First-principles data

HSE06 predicts that a Hf atom (bonded to 6 O at 2.04 to 2.24 Å and 1 Hf at 3.73 Å; 2.1 Å from the defect's centre; 6.0 Å into the amorphous HfO2 from the interface) at an O vacancy (charge 0; 4.4 Å into the amorphous HfO2 from the interface) in a stack of amorphous HfO2 on amorphous In3GaZn2O8 (remark: one small model of the interface) has a ground-state Hf partial charge from intrinsic atomic orbitals of 1.26 e.